Calculated properties

optB88-vdW//rev-vdW-DF2 run on reaction Ta((CH3)3CN)(N(CH3)2)2(NH2)* → Ta((CH3)3CN)(HN(CH3)2)(N(CH3)2)(NH)* on N-terminated ε-TaN(10-11) (remark: the same calculation in rev-vdW-DF2 missed its lab check) finished: energy barrier for the surface reaction from the adsorbed initial state = 0.84 eV
optB88-vdW//rev-vdW-DF2 run on CH3NCH(a) → CH3N(a) + CH(a) on the tungsten (110) surface (remark: the same calculation in rev-vdW-DF2 missed its lab check) finished: energy barrier for the surface reaction from the adsorbed initial state = 0.53 eV
optB88-vdW//rev-vdW-DF2 run on H2_ad → 2 H_ad on Ru(0001) with a preadsorbed H layer of 7.9 atoms nm⁻², supercell area of 1.02 nm² (remark: the same calculation in rev-vdW-DF2 missed its lab check on clean surfaces' barriers) finished: energy barrier for the surface reaction from the adsorbed initial state = 0.17 eV, reverse reaction barrier with respect to separately adsorbed products = 0.76 eV, ETS − E(gas-phase reactant) = -0.29 eV, ETS(covered) − ETS(clean), both relative to the gas phase = 0.10 eV
rev-vdW-DF2 run on the reaction Al(CH3CH(CH2)CH3)3* → Al(CH3CH(CH2)CH3)2* + CH3CH(CH2)CH3* on Al-terminated Al3Ti(110) (remark: this method missed its lab check) finished: energy barrier for the surface reaction from the adsorbed initial state = 0.05 eV, ETS − E(gas-phase reactant) = -1.07 eV
rev-vdW-DF2 run on Br-transfer step from adsorbed BBr2 to the Mo(321) surface, BBr2* → BBr* + Br* (remark: this method missed its lab check) finished: energy barrier for the surface reaction from the adsorbed initial state = 0.04 eV
optB88-vdW//rev-vdW-DF2 run on I atom transfer from adsorbed SiHI2 to the Si-terminated (112) surface of tetragonal MoSi2, leaving SiHI* (remark: the same calculation in rev-vdW-DF2 missed its lab check) finished: energy barrier for the surface reaction from the adsorbed initial state = 0.15 eV
RPBE//rev-vdW-DF2 run on *SiH4 → *SiH3 + *H on Ir(111) predosed with silicon to 7.8 atoms nm⁻², supercell area of 1.03 nm² (remark: the reactant is unbound in this method, so this means little) finished: energy barrier for the surface reaction from the adsorbed initial state = 0.39 eV
rev-vdW-DF2 run on N atom transfer from adsorbed HCN to the Si-terminated (112) surface of tetragonal WSi2, leaving CH* (remark: this method missed its lab check; the surface itself rearranges) finished: energy barrier for the surface reaction from the adsorbed initial state = 0.95 eV, ETS − E(gas-phase reactant) = -0.65 eV